Computed values

PBEsol+SOC run on tetragonal ordered FeCu2In0.5Ga0.5 (P4/mmm, tetragonal) finished: magnetic moment = 0.63 μB per atom